Within optB88-vdW, a (001) film of Rh2B (about 8 Å thick, with Pd for the outermost Rh) is found to have a workfunction of 5.14 eV.